Computed values

Within transition-state theory on rev-vdW-DF2//r2SCAN+rVV10, the reaction RuCpEt(CO)2 → Ru(C5H5)Et(CO)* + CO (RuCpEt(CO)2 = dicarbonyl(cyclopentadienyl)(ethyl)ruthenium) on methylated amorphous SiO2 (a model of SiOCH), with 2.8 Si-CH3 and 1.4 OH per nm² (1.45 nm² cell, gas at 10 Pa) (remark: this method missed its lab check on sticking probabilities; one patch of a glass that a learned potential made; the slab may have a lower form; with estimated vibrations) is found to have a log10(k/s⁻¹) from the adsorbed state at 250 °C of -6.5.